Simulation summary

crystal, space group, case, experimental value, functional, remark, surface energy [J/m²]
MgSi₂O₅, "Cmcm, #63", "(001) facet, slab thickness = 19.2 Å", -, rVV10, doubtful: it includes the strain energy of another functional's geometry, 0.87
ZrAuAl₂, "Cmcm, #63", "(001) facet, slab thickness = 13.4 Å", -, AM05, doubtful: it includes the strain energy of another functional's geometry, 1.89
Ti₃Co₂Ga₃, "P6̄2m, #189", "(101̄0) facet, slab thickness = 11.4 Å", -, r2SCAN+rVV10, -, 2.72
SiC (silicon carbide), "Amm2, #38", "(010) facet, slab thickness = 9.4 Å", SiC (phase not stated): mean surface energy = 2.8 J/m² (ceramic), DFT-PBEsol, -, 2.42